First-principles data

dangling bond on an N atom bonded to three Ga, near Si3N4/polar-GaN interfaces, 0.9 Å into the GaN from interface 2, the N face, (000-1), of GaN against Si3N4, total charge +1, reaction: N-H + H on an anion → bare N + H2 | HISS (remark: one path at one site in one model; an end point may not be fully relaxed; the path dips below its start; not checked against measurements) | initial state energy (EIS) with respect to the isolated neutral DB, gaseous H2 and a hole at the GaN valence band edge -4.75 eV